Computed values

Crystal	Symmetry	Case	Functional	Remark	Result	experimental value
Ga2NiRh3	P4/mmm	(110)-oriented surface, film 4.2 angstroms in thickness	DFT-PBEsol	-	calculated energy band gap 0.0 eV	-
Y2Ge3	Immm	-	MS-B86bl	-	density of states within about 0.4 eV of the Fermi energy 0.349 states/eV per atom	-
SiO2 (silica)	P6322	lithium atom occupying a silicon lattice site (Li_Si), 1 of 12 replaced	evGW@r²SCAN	doubtful	calculated widest gap in the density of states around E_F 3.924 eV; calculated occupied-unoccupied gap 3.924 eV	undoped SiO2 (phase not stated): band gap 9.0 eV (indirect)
ordered Mg0.125Zn0.875O	I-42m	-	vdW-DF-C09	-	calculated widest gap in the density of states around E_F 1.093 eV; calculated occupied-unoccupied gap 1.093 eV	-
ordered SiS0.5Se1.5	C2/m	-	r²SCAN+D3(BJ)	-	atomic volume 27 Å3/atom	-
PtGe2	P-1	neutral Pt vacancy, 36-atom cell, Ge-rich	DFT-HSE06	doubtful: it includes the strain energy of another functional's geometry	energy of formation 2.0 eV	-
AlSiTa4	P4/mcc	neutral tantalum vacancy (V_Ta), 24-atom supercell, referenced to the pure elements	DFT-HSE06	doubtful: it includes the strain energy of another functional's geometry	energy of formation 3.6 eV	-
MgSnSr	Pnma	(010)-oriented surface, film 7.3 angstroms in thickness	mBEEF	-	surface energy σ 0.8 J/m2	-